According to HSE12, C$_3$Mo$_4$ (R$\bar{3}$m) has a calculated band gap of 0.00 eV.